First-principles data

formula, system, theory, remark, initial-state contribution to the In 1s binding energy shift from the average over In atoms in the defect-free film [eV], change in the atom's initial-state In 1s binding energy on introducing the defect [eV]
low-density non-crystalline InGaZnO₄ (mass density 5.53 g/cm³), "In atom (bonded to 6 O; 3.83 Å from the defect) at an O vacancy (charge 0; the missing O was bonded to 2 In and 2 Zn; nearest metals In at 1.6 Å, In at 1.9 Å, Zn at 2.4 Å, Zn at 3.1 Å and Ga at 3.6 Å)", DFT-r2SCAN, not checked against measurements; a learned potential made the glass; with the core hole its sign may differ, -0.37, -0.13